| Compound | Symmetry | Theory | Remark | Magnetic moment [μ_B/atom] |
|---|---|---|---|---|
| kusachiite (copper bismuth oxide) | - | hybrid DFT (HSE06) | - | 0.00 |
| MoAs2Se | P-1 | HSE06+D3 | - | 0.00 |
| Sc2Cs3H9 | R-3c | DFT (r2SCAN) | - | 0.00 |
| half-Heusler SnPtHf | - | DFT (r2SCAN) | - | 0.00 |
| GaVO4 | Cmcm | r2SCAN+U+rVV10 | - | 0.00 |
| chalcopyrite AgFeSe2 | I-42d | DFT (r2SCAN) | - | 0.00 |
| LiBiS2 | I41/amd | r2SCAN+rVV10 | - | 0.00 |
| Sc18Co8Ga4GeSi | P4/mmm | DFT (r2SCAN) | the magnetic order is undecided | 0.00 |
| HfScB3 | Cmcm | DFT (r2SCAN) | - | 0.00 |
| V2ZnN | P63/mmc | DFT (r2SCAN) | - | 0.00 |
| MgCa4TeSe4 | I4/m | r2SCAN+rVV10 | - | 0.00 |
| TiFeSr2O6 | R-3m | r2SCAN+U | - | 0.40 |